First-principles data

* C15 yttrium dialuminide, La substituting for Y (LaY), 1 in 8: PBE (remark: doubtful) density of states within about 0.4 eV of the Fermi level 0.515 states/eV per atom
* cubic ordered Sn₀.₅Ge₀.₅ in F4̄3m, P substituting for Ge (PGe), 25% P: PBE (remark: doubtful) density of states within about 0.4 eV of the Fermi level 0.288 states/eV per atom
* Co2Al5 in P63/mmc: AM05 density of states within about 0.4 eV of the Fermi level 0.278 states/eV per atom
* cubic Cr (chromium) in Im3̄m: r2SCAN (remark: doubtful) density of states within about 0.4 eV of the Fermi level 0.678 states/eV per atom, Drude plasma energy (mean over directions) 6.990 eV, resistivity times mean free path, ρλ (mean over directions) 6.311 10⁻¹⁶ Ω m²
* trigonal As2 In3 N1 in P3m1: MS2 density of states within about 0.4 eV of the Fermi level 0.125 states/eV per atom
* CoNi2Al3 in Cmmm, neutral Ni vacancy, 24-atom cell: PBE density of states within about 0.4 eV of the Fermi level 0.514 states/eV per atom, spin polarisation near the Fermi level -0.56 %, largest spin moment on one atom 0.288 μB
* TaNbW2S8 in Imm2: GFN1-xTB (tight binding) density of states within about 0.4 eV of the Fermi level 0.450 states/eV per atom
* MoTe₂ (molybdenum ditelluride), nanosheet: r2SCAN density of states within about 0.4 eV of the Fermi level 0.244 states/eV per atom
* SnGe3 in P63mc: WC density of states within about 0.4 eV of the Fermi level 0.086 states/eV per atom
* hcp Al in P6$_{3}$/mmc, Bi substitutional, 1/48 substitution: PBE+D3(BJ) (remark: doubtful) density of states within about 0.4 eV of the Fermi level 0.377 states/eV per atom
* tetragonal Co3 Fe1 Ni3 Pt1 in P4mm, Cu substituting for Co (CuCo) (next to 4 Co, 4 Fe and 4 Ni), under -1.5% of biaxial strain in the (001) plane, 16.7% Cu: WC density of states within about 0.4 eV of the Fermi level 1.108 states/eV per atom, spin polarisation near the Fermi level -49.87 %, net spin moment of the cell 17.93 μB, largest spin moment on one atom 2.699 μB
* hexagonal Ag3 Au3 Sn2 in P6̄m2: MS2 (remark: doubtful) density of states within about 0.4 eV of the Fermi level 0.271 states/eV per atom
* cubic In (indium) in Im3̄m: PBEsol (remark: doubtful) density of states within about 0.4 eV of the Fermi level 0.537 states/eV per atom
* rhombohedral ordered Hf₀.₅Zr₀.₅C in R3̄m, Cl substituting for C (ClC), 1 in 14: PBEsol density of states within about 0.4 eV of the Fermi level 0.189 states/eV per atom
* NbMoSSe3 in P3m1, Ta substituting for Nb (next to 3 S and 3 Se), 25% Ta: optB86b-vdW density of states within about 0.4 eV of the Fermi level 0.371 states/eV per atom
* Pt1 S8 Ta3, nanosheet: PBEsol density of states within about 0.4 eV of the Fermi level 0.528 states/eV per atom
* WMoO4 in Cmmm: PBEsol density of states within about 0.4 eV of the Fermi level 0.319 states/eV per atom
* KMo2AgC2 in P-6m2, In substituting for Ag, 1 in 4: PBE (remark: doubtful) density of states within about 0.4 eV of the Fermi level 0.634 states/eV per atom
* lacunar spinel GaNb₄Se₈: LAK density of states within about 0.4 eV of the Fermi level 0.447 states/eV per atom
* triclinic Mg1 Si1 in P1̄, Pb substituting for Mg (PbMg) (site 2 of 3), 1 in 18: RPBE+D3 density of states within about 0.4 eV of the Fermi level 0.295 states/eV per atom
* tetragonal Ba2 O6 Ta1 Ti1 in P4/mmm, neutral missing O atom (VO) (next to 1 Ta and 1 Ti), 30-atom cell: PBE density of states within about 0.4 eV of the Fermi level 0.307 states/eV per atom
* Nb2Se3Te in P3m1: SCAN (remark: doubtful: the average over energy may be far from the value at the Fermi level itself, and can even change the other way) density of states within about 0.4 eV of the Fermi level 0.702 states/eV per atom
* triclinic ordered Hf₀.₂₅Zr₀.₂₅Ti₀.₅Si in P1̄, Ge substituting for Si (GeSi) (next to 1 Hf, 2 Si, 4 Ti and 2 Zr), 1 in 16: r2SCAN+D3(BJ)-ATM density of states within about 0.4 eV of the Fermi level 0.337 states/eV per atom
* trigonal Mo1 N2 Ta1 in P3̄m1, C substituting for N (CN), 12.5% C: MS2 density of states within about 0.4 eV of the Fermi level 0.343 states/eV per atom